Computed values

With hybrid DFT (HSE06), we obtain for ordered Mg0.5Zn0.5Cl2 [#82] (remark: doubtful: it includes the strain energy of another functional's geometry) an alloy formation enthalpy from the I-42d parent compounds ZnCl2 and MgCl2 of 1.340 meV/atom.